First-principles data

cubic Ti6AgAu [Fm-3m], neutral Ag(Ti) defect, 32-atom supercell by PBE => density of states within about 0.4 eV of the Fermi level 1.558 states/eV per atom, spin polarisation near the Fermi level 0.08 %, largest spin moment on one atom 0.221 μB
HfNbSnS6 [P3m1], P substituting for S (site 5 of 6), 1 in 24 by PBE => density of states within about 0.4 eV of the Fermi level 0.224 states/eV per atom